DFT results

Formula; Symmetry; Theory; B_0 [GPa]
Na2YAsO4; P2/m; MACE-MPA-0 (machine-learned potential); 87